DFT (r2SCAN) gives a Cu$_{Al}$ center in intermetallic Ni$_2$Al$_3$ [P-3m1] (the 1a Al site) (remark: not checked against measurements) a formation energy relative to that of Cu's most stable site (extreme Ni-rich limit, where a native defect costs no energy) of 0.89 eV, a formation energy relative to that of Cu's most stable site (extreme Al-rich limit, where a native defect costs no energy) of 2.39 eV and a formation energy relative to that of Cu's most stable site (chemical potentials midway between their two extremes) of 1.57 eV.

ωB97M-V//ωB97X-D3(BJ) gives the HfCl$_4$···HOSiH$_2$OSiH$_2$OH reactant complex on the gas-phase pathway to Hf(OSiH$_2$OSiH$_2$OH)Cl$_3$ + HCl (singlet; path: direct proton transfer from the second OH; second reactant: a molecular model of a pair of neighbouring silanols; surface modeled: silica) (remark: not checked against measurements) an enthalpy at 298 K relative to the separated reactants of -127.9 kJ/mol.

transition-state theory on rev-vdW-DF2//r2SCAN+rVV10 predicts that the etch step (*Ge)2SiCl2 + HCl(g) → (*Ge)SiCl3 + *GeH (HCl breaking the Si-Ge back bond; once the site has reacted with 1 Cl2; Ge in place of two of the site's Si neighbours) on Si(100)(2×1)-Cl, one Cl atop each dimer atom (1.18 nm² cell) (remark: r2SCAN+rVV10 missed its lab check on barriers; a lower path may exist; includes the strain of a crowded layer) has a log10 of the rate of crossing the barrier in s⁻¹ (from the gas at 1 Torr, per free site, 25 °C) of -23.8, a log10 of the rate of crossing the barrier in s⁻¹ (from the gas at 1 Torr, per free site, 250 °C) of -12.5, a log10 of the rate of crossing the barrier in s⁻¹ (from the gas at 1 Torr, per free site, 600 °C) of -6.4 and a log10 of the rate constant of crossing the barrier in s⁻¹ (from the adsorbed state, 25 °C) of -17.3.

r2SCAN+rVV10 predicts that the reaction PH3(g) → PH2* + H* (dissociative adsorption; PH2 goes to the Ga atom and H to the As atom) at two bonded surface atoms (bare Ga and bare As) on adsorbate-free Al$_{0.5}$Ga$_{0.5}$As(110) (1.36 nm² cell) (remark: one random arrangement of the alloy) has a Bader charge of the reacting As atom at the transition state of -0.61 e, a Bader charge of the reacting Ga atom at the transition state of 0.76 e, a Bader charge of the reacting P atom at the transition state of 0.81 e and a Bader charge of the reacting H atom at the transition state of 0.02 e.

DFT (r2SCAN) predicts that GaN (wurtzite), Sc content 41.7% of all cation sites, Sc in alternate (0001) layers only (stress-free, Ga28Sc20N48 cell, uniform polarization reversal through the layered hexagonal structure) (remark: not checked against measurements) has a switching barrier of 166.5 meV per formula unit and an energy of the reversed state relative to the start, with the dopants left in place of 0.1 meV per formula unit.

LAK on r2SCAN geometries gives an In atom (bonded to 5 O; 2.63 Å from the defect) at interstitial H (charge -1; as H on metal; nearest metals Ga at 1.6 Å, Ga at 2.0 Å, In at 2.6 Å, Zn at 3.5 Å and Zn at 3.5 Å) in InGaZnO$_4$ (amorphous, quench rate = 270 K/ps) (remark: such values missed their lab check, which had only other elements; a learned potential made the glass; usually not the lowest form at this charge) a quadrupole coupling C_Q of ¹¹⁵In of 214 MHz.

r2SCAN-D4//ωB97X-D3(BJ) predicts that electron-impact ion-pair formation from gas-phase RhBr(CO)$_2$ producing RhBr(CO)⁻ and CO⁺ (remark: not checked against measurements) has a thermochemical threshold energy at 0 K of 13.22 eV.

HSE06-D3(BJ)//r2SCAN+rVV10 predicts that the reaction Cl* + H* → HCl(g) (recombinative desorption) with one atom from each of two neighbouring top atoms that aren't dimerised (GeH-Cl and GeH-H) on otherwise H-covered Si(001)-2×1, with its top three layers of Ge (2.36 nm² cell) (remark: r2SCAN+rVV10 missed its lab check on barriers; a lower path may exist) has an activation barrier of 1.99 eV and a reverse barrier (from the adsorbed products) of 1.67 eV.